Computed values

formula; space group; case; functional; result
RuPd3Ge4; Pm, no. 6; +3% biaxial strain in the (001) plane; LDA; density of electronic states g(E) within roughly 0.2 eV on either side of the Fermi level 0.435 states/eV per atom
MgCePd2P2; P-3m1; -; HSE06; cell volume per atom 17 A^3/atom